DFT results

Within GGA-PBEsol, the (111) surface plane of Ba2 H6 Mg1 (Fm-3m, No. 225) (13.8 Å slab) is found to have a computed bandgap of 2.56 eV.

The (100) surface plane of Ag1 Hf1 Nb1 (P4/nmm, No. 129) (6.8 Å slab) was studied in GGA-PBEsol, where its surface energy equals 2.21 J m⁻².

Within HSE, a freestanding sheet of Co2 Nb1 Te3 (P2_1/m, No. 11) (2-layer) (remark: doubtful: differences from other cells or methods may come from unequal k-meshes, smearings or other settings) is found to have a spin polarization near E_F of 58.29 %.

Within r2SCAN+SOC, the (110) surface of K2ZrF6 (C2/c) (11.3 Å film) is found to have a surface energy of 0.35 J m⁻².

The (100) surface of HfNb2Ga2 (P4/mbm) (10.5 Å film) was studied in r²SCAN, where its surface energy equals 2.64 J m⁻².

Within HSE, the (010) surface plane of orthorhombic-I zirconium oxide (Pbca, No. 61) (10.0 Å slab) is found to have a surface energy of 1.75 J m⁻². Measurements on ZrO2 (monoclinic, P21/c) find a mean surface energy of 2.9 J/m² (surface enthalpy, hydrated surface, averaged over facets, calorimetry on nanoparticles).

Within r²SCAN, a (111) film of Ag3ZnIn8 (about 11 Å thick, with Ga for the outermost In) (remark: doubtful) is found to have an electron work function of 4.16 eV.

Within GGA-PBEsol, the (11-20) surface plane of Co4 Rh3 (R-3m, No. 166) (3.9 Å slab) is found to have an electronic density of states near the Fermi level (within about 0.2 eV) of 1.696 states/eV per atom, a spin polarization near E_F of -31.91 % and a maximum atom-resolved spin moment of 2.010 Bohr magnetons.

The (10-10) surface plane of Ge7 Nb10 (P-31m, No. 162) (13.4 Å slab) was studied in HSE12s (remark: doubtful: it includes the strain energy of another functional's geometry), where its surface energy equals 2.14 J m⁻².

The (100) surface plane of Gd1 Pd2 Si1 (Pnma, No. 62) (3.7 Å slab) was studied in PBEsol+DMFT, where its max. long-lived d moment (PM state) equals 0.021 Bohr magnetons, its highest instantaneous on-site magnetic moment of the d electrons equals 0.759 Bohr magnetons and its quasiparticle mass enhancement factor m*/m_b equals 1.007.

The point defect Ti_Co in B2 CoFe (Pm-3m, No. 221) (substituted fraction x = 1/16) was studied in r²SCAN (remark: doubtful), where its electronic density of states near the Fermi level (within about 0.4 eV) equals 0.386 states/eV per atom, its spin polarization near E_F equals -26.72 %, its total spin magnetic moment of the cell equals 72.89 Bohr magnetons and its maximum atom-resolved spin moment equals 3.093 Bohr magnetons.

Within MACE-MPA-0+D3(BJ) (machine-learned potential), Al4 In1 Sb5 (Imm2, No. 44) is found to have a Debye characteristic temperature from elastic data of 241.7 K.